DFT results

Calculations on RuB (space group P-6m2) (+3.6% biaxial strain in the (11-20) plane) with PET-OMAD-S (machine-learned potential) yield an energy difference ΔE with respect to the unstrained lattice of 47.78 meV per atom and a mean in-plane stress (negative in compression) of 20.83 GPa. With DFT (r2SCAN), we obtain for calcium tungsten oxide (space group I4₁/a) (ε_biax = +1.5% in the (001) plane) an energy difference ΔE with respect to the unstrained lattice of 3.130 meV per atom and a mean in-plane stress (negative in compression) of 2.478 GPa. With WC, we obtain for Ga2AlN3 (space group I-4m2) (+0.8% uniaxial strain along [110]) an energy difference ΔE with respect to the unstrained lattice of 0.386 meV per atom and a uniaxial stress σ (positive in tension) of 1.400 GPa. Calculations on YClBr₂ (space group C2/m) (biaxially strained by +2.25% in the (001) plane, cell otherwise fixed) with PET-MAD-S 1.6+D3(BJ) (machine-learned potential) yield an energy difference ΔE with respect to the unstrained lattice of 3.815 meV per atom and a mean in-plane stress (negative in compression) of 0.775 GPa.